HSE06 on r2SCAN geometries predicts that a Zn atom (bonded to 4 O at 1.89 to 1.99 Å) in amorphous mixed oxide of indium, gallium and zinc in the atomic proportions 10:1:1 (undefected host, quenched structure no. 7) (remark: such values missed their lab check; a learned potential made the glass) has a ⁶⁷Zn quadrupole coupling constant (C_Q) of 30.8 MHz.
HSE06 gives a tungsten-on-zirconium substitution (W<sub>Zr</sub>) in baddeleyite (ZrO<sub>2</sub>) (charge -1, spin 3/2, about C1 symmetry, nucleus: O with 2 Zr at 2.03 to 2.08 Å and 1 W at 2.06 Å, 2.06 Å from the atom with the most spin) a ¹⁷O principal hyperfine coupling constant (smallest in magnitude) of -1.18 MHz, a ¹⁷O principal hyperfine coupling constant (middle by magnitude) of -2.93 MHz, an oxygen-17 hyperfine interaction tensor eigenvalue farthest from zero of 3.42 MHz and a core correction A<sub>1c</sub> to the ¹⁷O Fermi-contact hyperfine coupling of 1.24 MHz.
r²SCAN gives an O atom (bonded to 2 Ga and 1 Zn; 3.33 Å from the defect) at an O vacancy (charge +2; the missing O was bonded to 2 Ga and 1 Zn; nearest metals Ga at 1.6 Å, Ga at 2.4 Å, Zn at 2.7 Å, Ga at 3.0 Å and Ga at 3.5 Å) in amorphous mixed oxide of indium, gallium and zinc in the atomic proportions 1:4:1 (remark: such values missed their lab check; a learned potential made the glass; includes a lasting rearrangement of the glass) a C_Q (e²qQ/h) of ¹⁷O of 4.05 MHz and a quadrupolar asymmetry parameter η<sub>Q</sub> of 0.16.
r2SCAN ΔSCF on r2SCAN+rVV10 geometries predicts that a surface C atom (bonded to 3 H, and to Cl of the adsorbate; 0.4 Å above the adsorbate-free surface's top heavy atom) beside reacted BCl3 (split into BCl2 (on O) and CH3Cl (with CH3 from the slab, with no bond to the surface)) on (101) surface of α-cristobalite SiO<sub>2</sub> with OCH<sub>3</sub> at a coverage of 4.9 nm⁻² (surface coverage 0.61 nm⁻²) (remark: its lab check passed, but had no case like this; other products may be lower) has a C 1s BE (vs. E<sub>vac</sub> of the adsorbate-free surface, one-point calibration to experiment) of 290.79 eV.
HSE06 gives vanadium (V, which isn't a vacancy) on Al's site in rhombohedral LaAlO3 (space group R-3c) (net spin 2 μB at charge 0 and 3 μB at charge -1) (remark: such values missed their lab check) a Franck–Condon energy E<sub>FC</sub> in final charge state 0, from the ground-state geometry of initial charge state -1 of 1.01 eV, a Huang–Rhys factor for lattice relaxation after the charge-state change -1 → 0, evaluated in charge state 0 of 20, an effective phonon energy at charge 0, 0/-1 configuration coordinate of 44 meV, a Franck–Condon energy E<sub>FC</sub> in final charge state -1, from the ground-state geometry of initial charge state 0 of 0.97 eV, a Huang–Rhys factor for lattice relaxation after the charge-state change 0 → -1, evaluated in charge state -1 of 19 and an effective phonon energy at charge -1, 0/-1 configuration coordinate of 42 meV.
r²SCAN predicts that the silicon–phosphorus complex (Si<sub>Hf</sub>–P<sub>Si</sub>) in hafnon (HfSiO<sub>4</sub>) (q = -1) has an O Bader charge averaged over 2 atoms of the type with the higher signed value among 2 types 2.8 Å from the defect center of -1.47 e, a Bader partial charge q on one hafnium atom lying 2.8 Å from the defect center of 2.73 e, a Bader partial charge q on one oxygen atom lying 2.9 Å from the defect center of -1.48 e, a Bader partial charge q on one oxygen atom lying 3.0 Å from the defect center of -1.47 e, a Bader partial charge q on one oxygen atom lying 3.1 Å from the defect center of -1.49 e and a Bader partial charge q on one oxygen atom lying 3.7 Å from the defect center of -1.59 e.
PBE0-D3(BJ) on r2SCAN+rVV10 geometries predicts that the reaction Zn-O + HCl → Zn-Cl + H-O of one molecule with one Zn-O bond in amorphous InGaZnO4 (at one 1.97 Å bond picked for a low product, with the attacked Zn bonded to 4 O, and the leaving O to 2 Zn and 2 In at angles of 84°, 113° and 166° to the bond) (remark: a learned potential made the glass; the molecule falls apart with no barrier; the attacked bond doesn't fully break) has a calculated cell bandgap at the Γ point after the reaction of 3.30 eV.
ωB97M-V/SMD//B3LYP-D4 predicts that the aqueous etch step in which HF<sub>2</sub>⁻ breaks the Si-O bond of the Zr-silicate cluster SiF<sub>3</sub>-OZr(OH)<sub>3</sub> (microsolvated by 3 extra waters, 1 mol/L etchant, associative route) (remark: this method missed its lab check; includes the metal's uptake of water; the metal may hold too few waters; forms with a further bridge, which can be much lower, were left out) has an electronic energy of the entrance-channel complex relative to the separated-reactant asymptote of -123.4 kJ mol⁻¹, an electronic energy ΔE of the first TS (formation of the silicon-fluorine bond) with the isolated reactants as zero of -113.0 kJ mol⁻¹, an E<sub>el</sub>(INT1, adduct) − E<sub>el</sub>(separated reactants) of -155.2 kJ mol⁻¹, a relative electronic energy of TS2 (H transfer, separated reactants as zero) of -119.0 kJ mol⁻¹, a relative electronic energy of the second intermediate (adduct, separated reactants set to zero) of -135.2 kJ mol⁻¹ and an electronic energy of TS3 (Si–F bond formation) relative to separated reactants of -118.1 kJ mol⁻¹.
binary-encounter-Bethe (BEB) theory on G0W0 levels//ωB97X-D3(BJ) predicts that gaseous HfCl(OMe)2 (name: chlorodimethoxohafnium) (remark: not checked against measurements) has a total electron ionization (EI) cross-section maximum of 18.0 Å² and an electron energy at which the ionization cross section peaks of 74 eV.
HSE06 predicts that a calcium-on-lead substitution (Ca<sub>Pb</sub>) in rock salt PbSe (chemical potentials referenced to the elemental phases) (remark: not checked against measurements) has a defect formation energy with E<sub>F</sub> halfway between the VBM and CBM of -3.13 eV, a stable charge state q at midgap E<sub>F</sub> of 0.00 e and an energy of formation for net charge 0 with the electron chemical potential at the VBM of -3.13 eV.
HSE06 on r2SCAN geometries predicts that an In atom (neighbours O at 2.02, 2.11, 2.17, 2.17 and 2.39 Å; nearest metal In at 3.14 Å; 4.36 Å from the defect) at an O vacancy with one H 3.4 Å away (charge 0; as H on metal; the missing O was bonded to 3 In and 1 Zn; the metals nearest to the vacant site are Ga at 1.7 Å, In at 1.8 Å, In at 2.3 Å, Zn at 2.9 Å and In at 3.6 Å) in amorphous In-Ga-Zn oxide (In:Ga:Zn = 2:1:1) (remark: not checked against measurements; a learned potential made the glass; this method's Ga and In couplings were 30 to 70% too small in two measured radicals; the isotropic part lacks core polarization; this form is never the stable one in HSE06) has a ¹¹⁵In isotropic hyperfine coupling constant of 115 MHz, a principal ¹¹⁵In hyperfine coupling constant of least magnitude of 112 MHz, an A<sub>mid</sub>(¹¹⁵In) (hyperfine principal value of intermediate magnitude) of 113 MHz and a principal ¹¹⁵In hyperfine coupling constant of greatest magnitude of 119 MHz.
r2SCAN+rVV10//rev-vdW-DF2 gives the surface reaction RhH(CO)<sub>4</sub>_ads → Rh(CO)<sub>4</sub>_ads + H_ads on Rh(111) with 7.9 × 10¹⁴ cm⁻² of preadsorbed CO (slab cell with a surface area of 1.01 nm²) (remark: the same calculation in rev-vdW-DF2 missed its lab check on clean surfaces' barriers; a bond is so stretched that an adsorbate may be little more than its pieces; a ligand is bound by another atom than usual; a pose with a barely broken bond is lower; an adsorbed state may be short-lived; only an estimate, as no saddle converged; the slab's lower magnetic state isn't used) an intrinsic activation energy of the surface step, from the adsorbed reactant of 0.13 eV.